Formula, Symmetry, System, Theory, Remark, Result
polar orthorhombic hafnium dioxide, Pca2₁, Mn interstitial (Mnᵢ), HSE06, this charge state isn't settled, dNN(Mn–O) at q = +5 1.84 Å; dNN(Mn–O) at q = +4 1.84 Å; dNN(Mn–O) at q = +3 1.83 Å; dNN(Mn–O) at q = +2 1.94 Å; dNN(Mn–O) at q = +1 1.91 Å; dNN(Mn–O) at q = 0 1.91 Å
ferroelectric LiTaO3, R3c, Mn on Li's site, DD-RSH-CAM, this charge state isn't settled, dNN(Mn–O) at q = +6 1.83 Å; magnitude of the Mn displacement from its lattice site for defect charge +6 0.46 Å; dNN(Mn–O) at q = +5 1.83 Å; magnitude of the Mn displacement from its lattice site for defect charge +5 0.42 Å; dNN(Mn–O) at q = +4 1.83 Å; magnitude of the Mn displacement from its lattice site for defect charge +4 0.37 Å